DFT results

According to HSE06, a Si atom (bonded to 1 B at 2.05 Å and 3 Si at 2.38 to 2.39 Å; bonded to the added B; 1.7 Å into the Si from the Si/SiO2 interface at the channel's upper face) at a Si dangling bond (backed by two Si and one O) with B in place of the Si (charge 0; 1.0 Å into the Si from the Si/SiO2 interface at the channel's upper face) in a stack of HfO2/SiO2 on Si(001) (remark: one small model of the interface) has a net charge on Si from ground-state IAO population analysis of -0.02 e.
At the HSE06 level, a Si atom (bonded to 1 O at 1.65 Å, 1 Br at 2.25 Å, 1 Si at 2.31 Å and 1 Ge at 2.32 Å; bonded to the added Br; 0.8 Å into the Si0.75Ge0.25 from the Si0.75Ge0.25/SiO2 interface at the channel's upper face) at a Si dangling bond (backed by one Ge, one O and one Si) with added Br (charge 0; 0.2 Å into the Si0.75Ge0.25 from the Si0.75Ge0.25/SiO2 interface at the channel's upper face) in a stack of HfO2/SiO2 on strained Si0.75Ge0.25(001) with the in-plane lattice constant of Si (remark: one small model of the interface; the alloy is an ordered stand-in) shows a net charge on Si from ground-state IAO population analysis of 0.78 e.
According to HSE06, a Si atom (bonded to 3 C at 1.86 to 1.97 Å; 1.9 Å from the defect's centre; 6.4 Å into the 4H-SiC from the interface at the C face (000-1) of 4H-SiC) at a C vacancy (charge 0; 6.4 Å into the 4H-SiC from the interface at the Si face (0001) of 4H-SiC) in a stack of SiO2 on the polar faces of 4H-SiC (remark: one small model of the interface) has a net charge on Si from ground-state IAO population analysis of 0.73 e.
According to HSE06, a Si atom (bonded to 3 O at 1.61 to 1.66 Å and 1 Si at 2.27 Å; 2.6 Å from the defect's centre; 1.6 Å into the amorphous SiO2 from the interface) at an O vacancy (charge 0; 0.6 Å into the amorphous SiO2 from the interface) in a stack of orthorhombic Hf0.5Zr0.5O2(100) on amorphous SiO2 (remark: one small model of the interface; the alloy is an ordered stand-in; includes a wider rearrangement of the stack) has a net charge on Si from ground-state IAO population analysis of 1.37 e.